Calculated properties

SevenNet-0 (machine-learned potential) run on PdSi2 (space group I4/mcm), cell parameters taken from CoSi2 finished: minimum optical phonon frequency ω_min at the Γ point (imaginary modes negative) = 70.56 cm⁻¹
PBEsol run on YAgSeS (space group P3m1) finished: minimum optical phonon frequency ω_min at the Γ point (imaginary modes negative) = 15.58 cm⁻¹
PBEsol run on HfVSi2O7 (space group C2), pressurized to 1.5 GPa finished: minimum optical phonon frequency ω_min at the Γ point (imaginary modes negative) = 121.2 cm⁻¹
PBEsol run on Be3Hg2ZnSe6 (space group P3m1), cell parameters taken from Be3Hg2ZnS6 finished: minimum optical phonon frequency ω_min at the Γ point (imaginary modes negative) = -32.36 cm⁻¹
r2SCAN run on Sc2InN3 (space group I4/mmm), pressurized to 20 GPa finished: minimum optical phonon frequency ω_min at the Γ point (imaginary modes negative) = 148.0 cm⁻¹, mean κ_lat (T = 300 K) = 35.40 W m⁻¹ K⁻¹, κph(300 K) perpendicular to the c axis = 40.74 W m⁻¹ K⁻¹, lattice thermal conductivity (κxx + κyy + κzz)/3 at 300 K with one isotope per element = 35.46 W m⁻¹ K⁻¹
AM05 run on SrMg5 (space group P6/mmm) finished: minimum optical phonon frequency ω_min at the Γ point (imaginary modes negative) = 50.50 cm⁻¹
HSE06 run on KTlS (space group P21/m) finished: minimum optical phonon frequency ω_min at the Γ point (imaginary modes negative) = 44.11 cm⁻¹
MACE-MPA-0 (machine-learned potential) run on BaSrSi4 (space group F-43m) finished: minimum optical phonon frequency ω_min at the Γ point (imaginary modes negative) = 106.8 cm⁻¹
PET-OMat-S+D3(BJ) (machine-learned potential) run on SbS (space group P-3m1), applied [11-20]–[0001] shear of +1.5% finished: minimum optical phonon frequency ω_min at the Γ point (imaginary modes negative) = 17.89 cm⁻¹
PET-OMat-S (machine-learned potential) run on IrAgCu2 (space group P4/mmm), at 2.5 GPa finished: minimum optical phonon frequency ω_min at the Γ point (imaginary modes negative) = 86.93 cm⁻¹
PET-OMat-S+D3(BJ) (machine-learned potential) run on AgZnAlTe3 (space group Cm) finished: minimum optical phonon frequency ω_min at the Γ point (imaginary modes negative) = 26.90 cm⁻¹
HSE06 run on Ag2Ga2S3Te (space group C2), +3% biaxial strain parallel to (001) finished: minimum optical phonon frequency ω_min at the Γ point (imaginary modes negative) = 36.34 cm⁻¹